Simulation summary

According to r2SCAN, rosiaite (PbSb2O6) has a mean electron effective mass of 0.44 electron masses. At the r2SCAN+rVV10 level, KCuScCl6 in C2, #5 shows a mean electron effective mass of 8.70 electron masses.